First-principles data

Formula	System	Theory	dTS(N–H) of the bond cleaved in the reaction [Å]	Lower bound on the imaginary frequency of the transition state [cm⁻¹]
clean Ru(0001) surface	reaction toluidine → C7H8N* + H* (by N-H scission; toluidine = p-toluidine), 1.01 nm² cell	r2SCAN+rVV10	1.45	1332